crystal	case	functional	remark	result
F at the coincidence interface of Ir(111) with TiN(001)	substituting on the most compressed Ir site, one solute atom per 1.02 nm², matched at 16:11 surface cells, rotated by 4.3°, TiN strained by 3.6% and 0.3%	r²SCAN	not checked against measurements; an idealized interface, with no sites tried inside the TiN; the solute relaxes over 1 Å off that site	E_seg vs. substitutional solute in bulk Ir (E_seg < 0: segregation favored) -0.71 eV
S segregated at the Σ3 (111)[1-10] symmetric tilt grain boundary in fcc Ir	1 solute atom per 0.77 nm²	r²SCAN	this method missed its lab check	ΔE_seg for the most stable segregation site, bulk Ir substitutional reference (negative = attractive) -0.21 eV
oxygen at the coincidence-lattice interface between Ir(111) and the N-terminated (000-1) face of wurtzite-structure AlN	most stable interstitial configuration, interfacial area of 0.77 nm² per solute, 4:3 surface-cell matching, rotated 30°, strains of 1% and 1% applied to AlN	r²SCAN	not checked against measurements; an idealized interface, with no sites tried inside the AlN; a lower, rearranged form isn't counted	E_seg vs. substitutional solute in bulk Ir (E_seg < 0: segregation favored) -2.17 eV
Si at the coincidence interface of Ir(111) with Ta-terminated WC-type TaN(0001)	one solute atom per 1.02 nm², matched at 16:13 surface cells, rotated by 13.9°, TaN strained by 2.7% and 2.7%	GGA-PBEsol	not checked against measurements; an idealized interface, with no sites tried inside the TaN	ΔE_seg for the most stable segregation site, bulk Ir substitutional reference (negative = attractive) -0.15 eV